Simulation summary

The initial uptake of tricarbonyl(trimethylenemethane)ruthenium after the inhibitor acetic acid (100 Pa; a full layer wherever it stays) on bare Ru(0001) versus amorphous Al2O3 with 7.2 OH per nm² (precursor at 10 Pa) was studied in transition-state theory on rev-vdW-DF2//r2SCAN+rVV10 (no better than guessing on published processes) (remark: this method missed its lab check on sticking probabilities; first steps on ideal surfaces, not a film's selectivity; one patch of a glass that a learned potential made; the slab has a lower form; this approach missed its lab check on selectivity; uptake on Al2O3 is rough; uptake on Ru(0001) is rough), where its log10 of the uptake rate ratio of Ru(0001) to Al<sub>2</sub>O<sub>3</sub> at 150 °C equals -7.8, its log10 of the uptake rate ratio of Ru(0001) to Al<sub>2</sub>O<sub>3</sub> at 250 °C equals -6.3 and its log10 of the uptake rate ratio of Ru(0001) to Al<sub>2</sub>O<sub>3</sub> at 350 °C equals -5.2.